{"compound": "SnPbSeTe", "space_group": "C2, #5", "method": "r2SCAN", "ρ_calc [g/cm³]": 6.936, "mean NN distance [angstrom]": 2.961, "lattice parameter a [angstrom]": 8.883, "lattice parameter b [angstrom]": 9.128, "unit cell dimension c [angstrom]": 7.690, "conventional unit cell angle β [°]": 125.1}
{"compound": "Y3AgAl5", "space_group": "P-62m", "method": "r2SCAN", "ρ_calc [g/cm³]": 4.476, "mean NN distance [angstrom]": 2.811, "lattice parameter a [angstrom]": 7.031, "unit cell dimension c [angstrom]": 4.415, "average Ag-site bond length (9 nearest neighbors) [angstrom]": 2.839}
{"compound": "CaAgGa2Si", "space_group": "Imm2, #44", "method": "r2SCAN", "ρ_calc [g/cm³]": 5.426, "mean NN distance [angstrom]": 2.632, "lattice parameter a [angstrom]": 4.157, "lattice parameter b [angstrom]": 4.310, "unit cell dimension c [angstrom]": 10.78, "average Ag-site bond length (4 nearest neighbors) [angstrom]": 2.594}
{"compound": "Zr2PdPtCu2In2", "space_group": "P-4m2, #115", "method": "r2SCAN", "ρ_calc [g/cm³]": 10.16, "mean NN distance [angstrom]": 2.799, "lattice parameter a [angstrom]": 4.584, "unit cell dimension c [angstrom]": 6.543, "average Pt-site bond length (8 nearest neighbors) [angstrom]": 2.819}
{"compound": "BeSnSSe", "space_group": "P3m1, #156", "method": "PBEsol", "ρ_calc [g/cm³]": 4.205, "mean NN distance [angstrom]": 2.362, "lattice parameter a [angstrom]": 3.584, "unit cell dimension c [angstrom]": 8.473, "average Sn-site bond length (4 nearest neighbors) [angstrom]": 2.898}
{"compound": "CdSO4 (cadmium sulfate)", "space_group": "Cmcm, #63", "experiment": "CdSO4 (Pmn21): density 4.691 g/cm³ (given as specific gravity)", "method": "r2SCAN", "ρ_calc [g/cm³]": 4.385, "mean NN distance [angstrom]": 1.604, "lattice parameter a [angstrom]": 5.347, "lattice parameter b [angstrom]": 8.217, "unit cell dimension c [angstrom]": 7.188, "average Cd-site bond length (6 nearest neighbors) [angstrom]": 2.305}
{"compound": "Sr2SiO4", "space_group": "I4/mmm", "experiment": "Sr2SiO4 (orthorhombic, Pnma): density 4.5 g/cm³ (298 K)", "method": "r2SCAN", "ρ_calc [g/cm³]": 5.285, "mean NN distance [angstrom]": 2.028, "lattice parameter a [angstrom]": 3.705, "unit cell dimension c [angstrom]": 12.24, "average Si-site bond length (6 nearest neighbors) [angstrom]": 1.833}
{"compound": "CdPbSe2", "space_group": "Pmc21, #26", "method": "HSE06", "ρ_calc [g/cm³]": 5.918, "mean NN distance [angstrom]": 2.703, "lattice parameter a [angstrom]": 4.361, "lattice parameter b [angstrom]": 9.200, "unit cell dimension c [angstrom]": 6.680, "average Pb-site bond length (4 nearest neighbors) [angstrom]": 3.011}
{"compound": "ordered Zn0.8Hg0.2Se0.2Te0.8", "space_group": "I-4, #82", "method": "HSE06", "ρ_calc [g/cm³]": 6.056, "mean NN distance [angstrom]": 2.597, "lattice parameter a [angstrom]": 9.694, "unit cell dimension c [angstrom]": 6.137, "average Zn-site bond length (4 nearest neighbors) [angstrom]": 2.622}
{"compound": "Zr4AuZn3", "space_group": "P4/mmm, #123", "method": "r2SCAN", "ρ_calc [g/cm³]": 8.397, "mean NN distance [angstrom]": 2.888, "lattice parameter a [angstrom]": 3.312, "unit cell dimension c [angstrom]": 13.67, "average Au-site bond length (8 nearest neighbors) [angstrom]": 2.963}
{"compound": "SrZrSi2O7", "space_group": "C2", "method": "r2SCAN", "ρ_calc [g/cm³]": 4.056, "mean NN distance [angstrom]": 1.734, "lattice parameter a [angstrom]": 7.035, "lattice parameter b [angstrom]": 8.759, "unit cell dimension c [angstrom]": 4.684, "conventional unit cell angle β [°]": 100.1}
{"compound": "ordered Ga0.6Al0.4P0.4Sb0.6", "space_group": "R3m, #160", "method": "r2SCAN", "ρ_calc [g/cm³]": 4.527, "mean NN distance [angstrom]": 2.482, "lattice parameter a [angstrom]": 4.147, "unit cell dimension c [angstrom]": 51.02, "average Sb-site bond length (4 nearest neighbors) [angstrom]": 2.605}
{"compound": "Hg3BiClI2", "space_group": "Pm, #6", "method": "r2SCAN", "ρ_calc [g/cm³]": 6.893, "mean NN distance [angstrom]": 2.761, "lattice parameter a [angstrom]": 7.074, "lattice parameter b [angstrom]": 5.007, "unit cell dimension c [angstrom]": 7.614, "conventional unit cell angle β [°]": 100.7}
{"compound": "AlSnTe3", "space_group": "P-31m, #162", "method": "r2SCAN+rVV10", "ρ_calc [g/cm³]": 5.438, "mean NN distance [angstrom]": 2.773, "lattice parameter a [angstrom]": 7.134, "unit cell dimension c [angstrom]": 7.323, "average Sn-site bond length (4 nearest neighbors) [angstrom]": 2.754}
{"compound": "TaRuRhCu", "space_group": "Pmmm, #47", "method": "r2SCAN", "ρ_calc [g/cm³]": 13.30, "mean NN distance [angstrom]": 2.649, "lattice parameter a [angstrom]": 3.524, "lattice parameter b [angstrom]": 3.956, "unit cell dimension c [angstrom]": 4.016, "average Rh-site bond length (12 nearest neighbors) [angstrom]": 2.713}
{"compound": "TaRuP", "space_group": "F-43m, #216", "method": "r2SCAN", "ρ_calc [g/cm³]": 10.52, "mean NN distance [angstrom]": 2.523, "lattice parameter a [angstrom]": 5.826, "average P-site bond length (4 nearest neighbors) [angstrom]": 2.523}
{"compound": "Zr8CoNi3", "space_group": "P422, #89", "method": "r2SCAN", "ρ_calc [g/cm³]": 7.308, "mean NN distance [angstrom]": 2.700, "lattice parameter a [angstrom]": 6.427, "unit cell dimension c [angstrom]": 5.307, "avg. distance from Co to its 10 NNs [angstrom]": 2.709, "avg. distance from Ni to its 10 NNs [angstrom]": 2.728}
{"compound": "NiNb2O6", "space_group": "C2/m", "method": "PBEsol", "ρ_calc [g/cm³]": 5.309, "mean NN distance [angstrom]": 1.866, "lattice parameter a [angstrom]": 9.755, "lattice parameter b [angstrom]": 3.700, "unit cell dimension c [angstrom]": 6.507, "conventional unit cell angle β [°]": 114.9}
{"compound": "NaCO3", "space_group": "R-3c", "method": "r2SCAN", "ρ_calc [g/cm³]": 2.207, "mean NN distance [angstrom]": 1.490, "lattice parameter a [angstrom]": 4.986, "unit cell dimension c [angstrom]": 17.40, "average Na-site bond length (6 nearest neighbors) [angstrom]": 2.383}
{"compound": "K2CsOI", "space_group": "P4/mmm, #123", "method": "HSE06", "ρ_calc [g/cm³]": 3.420, "mean NN distance [angstrom]": 2.976, "lattice parameter a [angstrom]": 5.414, "unit cell dimension c [angstrom]": 5.863, "average Cs-site bond length (2 nearest neighbors) [angstrom]": 2.932}
{"compound": "ZrV2C", "space_group": "Cmcm", "method": "r2SCAN", "ρ_calc [g/cm³]": 6.639, "mean NN distance [angstrom]": 2.279, "lattice parameter a [angstrom]": 3.171, "lattice parameter b [angstrom]": 9.246, "unit cell dimension c [angstrom]": 6.999, "average Zr-site bond length (15 nearest neighbors) [angstrom]": 2.866}
{"compound": "Ca2MgSe3", "space_group": "Cc, #9", "method": "r2SCAN", "ρ_calc [g/cm³]": 2.954, "mean NN distance [angstrom]": 2.667, "lattice parameter a [angstrom]": 7.736, "lattice parameter b [angstrom]": 13.61, "unit cell dimension c [angstrom]": 7.660, "conventional unit cell angle β [°]": 107.9}
{"compound": "Li3Hf2ZrSe6", "space_group": "P-31m, #162", "method": "r2SCAN", "ρ_calc [g/cm³]": 6.534, "mean NN distance [angstrom]": 2.709, "lattice parameter a [angstrom]": 6.456, "unit cell dimension c [angstrom]": 6.638, "avg. distance from Zr to its 6 NNs [angstrom]": 2.730, "avg. distance from Hf to its 6 NNs [angstrom]": 2.701}
{"compound": "La2AsS", "space_group": "P4/mmm, #123", "method": "r2SCAN", "ρ_calc [g/cm³]": 5.771, "mean NN distance [angstrom]": 3.019, "lattice parameter a [angstrom]": 4.282, "unit cell dimension c [angstrom]": 6.038, "average S-site bond length (6 nearest neighbors) [angstrom]": 3.025}